Computed values

crystal, system, theory, remark, result
gaseous Mo(NMe2)3⁻, "triplet, anion of: tris(dimethylamido)molybdenum", PBE0-D3(BJ)//ωB97X-D3(BJ), -, ΔEel(triplet → quintet) 0.38 eV
"V_O defect in the interface region of a-SiO2 on a-InGaZnO4, interface model 2", "1.3 Å into the amorphous InGaZnO4 from interface 2, total charge 0, reaction: the O vacancy + H2 → 2 H on its cations", r²SCAN, "one path at one site in one model; an end point may not be fully relaxed; more than one step, with one saddle converged; the path dips below its start; only H's modes are counted; not checked against measurements", "zero-point energy correction to the forward activation energy, with hydrogen -0.127 eV; zero-point energy of the transition state minus that of the reactant state, with deuterium -0.090 eV; ΔE_ZPE,rev (H) -0.061 eV; zero-point contribution to the barrier of the back reaction with deuterium -0.043 eV; zero-point energy of the products minus that of the reactants, with hydrogen -0.066 eV; zero-point energy correction to the reaction energy, with deuterium -0.047 eV"
amorphous In-Ga-Zn oxide (In:Ga:Zn = 2:1:3), "Ga atom (bonded to 5 O; 3.79 Å from the defect) at an O vacancy holding two H (charge 0; as two H on metals; the missing O was bonded to 1 In, 1 Ga and 2 Zn; nearest metals Ga at 1.9 Å, Zn at 2.1 Å, Zn at 2.1 Å, In at 2.4 Å and Zn at 3.3 Å)", r²SCAN, not checked against measurements; a learned potential made the glass; with the core hole its sign may differ, initial-state Ga 1s core-level shift (CLS) from the mean Ga binding energy in the defect-free film -0.15 eV; defect-induced initial-state shift in the Ga 1s binding energy of the same atom 0.09 eV
am-HfO2 with a surface OH concentration of 6.7 per nm², "O atom (bonded to C, and to 2 Hf of the surface) of intact adsorbed acetone, surface coverage 0.84 nm⁻²", PBEsol ΔSCF on r2SCAN+rVV10 geometries, "not checked against measurements; one small patch, and a learned potential made the glass; a bond of the surface opens", core-level O 1s binding-energy shift (relative to O bonded to C in gaseous acetone) -1.99 eV
Ga2O3 (amorphous), "O vacancy (charge +1; the missing O was bonded to 2 Ga; nearest metals Ga at 1.7 Å, Ga at 1.9 Å, Ga at 3.0 Å, Ga at 3.5 Å and Ga at 3.6 Å)", HSE06, not checked against measurements; a learned potential made the glass, Eq − ½(E_(q−1) + E_(q+1)) (> 0: charge state q never stable) 1.58 eV
the gas-phase dissociative ionization e⁻ + C6F14 → n-C4F9 + C2F5⁺ + 2 e⁻, parent molecule: perfluorohexane, ωB97M-V//ωB97X-D3(BJ), -, 0 K thermochemical threshold energy 12.86 eV
the reaction TaH(Cp)* → TaH* + (Cp)* on Si-terminated TaSi2(10-12), -, harmonic transition-state theory on optB88-vdW//rev-vdW-DF2, the same calculation in rev-vdW-DF2 missed its lab check on barriers; the surface itself rearranges, "log₁₀(k_−1/s⁻¹), reverse step, per site with θ = 1 for each reacting adsorbate, T = 300 °C 8.5"
"In-Ga-Zn oxide (amorphous, 2:1:1 metal atomic ratio)", free of defects, r2SCAN ΔSCF, such values missed their lab check; a learned potential made the glass, "change in the mean binding-energy difference O 1s less Ga 2p (relative to crystalline β-Ga2O3, mean over 7 quenched samples) -0.36 eV; change in the mean binding-energy difference O 1s less Ga 2p (relative to crystalline β-Ga2O3, lowest of 7 quenched samples) -0.44 eV; change in the mean binding-energy difference O 1s less Ga 2p (relative to crystalline β-Ga2O3, highest of 7 quenched samples) -0.28 eV; 1σ scatter of the shift in mean BE(O 1s) − mean BE(Ga 2p) over 7 quenched structures 0.07 eV; change in the mean binding-energy difference O 1s less In 3d (relative to crystalline In2O3, mean over 7 quenched samples) 0.02 eV; change in the mean binding-energy difference O 1s less In 3d (relative to crystalline In2O3, lowest of 7 quenched samples) -0.01 eV"
"p(2×1)-O/Mo(110) (0.5 ML, threefold hollow)", "C atom (in CH3; bonded to 3 H, and to 3 Mo of the surface) of reacted GaMe3 (split into C2H6Ga (on O) and CH3 (on Mo)), surface coverage 0.89 nm⁻²", r2SCAN ΔSCF on r2SCAN+rVV10 geometries, not checked against measurements; other products may be lower, "ΔEB(C 1s) relative to gas-phase TMGa (C bound to 3 H and Ga), with Φ of the adsorbate-free surface added to the adsorbate's EB -0.72 eV; initial-state part of the C 1s shift (relative to C bonded to 3 H and Ga in gaseous GaMe3, after adding the adsorbate-free surface's work function) 2.13 eV; final-state (screening) part of the C 1s shift (relative to C bonded to 3 H and Ga in gaseous GaMe3, after adding the adsorbate-free surface's work function) -2.85 eV"
"gaseous 2,4-dimethyl-1,3-pentadiene (Hdmpd)", "C atom (bonded to 3 H and C; the lower in binding energy of 2 such; one of 2 alike), isolated molecule", HSE06 ΔSCF on r2SCAN+rVV10 geometries, -, "C 1s ionization potential (IP, relative to vacuum, aligned to one experimental line) 290.46 eV; C 1s core-level shift with respect to C bound to 4 H atoms in gaseous CH4 -0.38 eV"
"Si0.5Ge0.5(100)-(2×1), with one H on each dimer atom, then modified (H replaced by F: 1.6 per nm²)", "recoil ejection of F from the surface, outward normal impulse on an outermost fluorine atom bound to 1 surface silicon atom, 1.22 nm² simulation cell at 0 K", r2SCAN molecular dynamics, not checked against measurements, est. post-escape outward K.E. of F (recoil energy 6.783 eV) 0.17 eV; est. post-escape outward K.E. of F (recoil energy 8.493 eV) 2.15 eV
the reaction Pt(acac)2* → Pt(acac)* + acac* on Si-terminated PtSi(011) (axes b < a < c), acac: acetylacetonate, rev-vdW-DF2, DFT didn't follow the whole path, stretched Pt-O bond length in the TS geometry (bond breaking) 2.01 Å; magnitude of the imaginary frequency at the transition state in the rigid-slab approximation 129 cm⁻¹; net adsorbate charge at the transition state from Bader analysis -0.39 e; zero-point vibrational energy correction to the forward reaction barrier -0.03 eV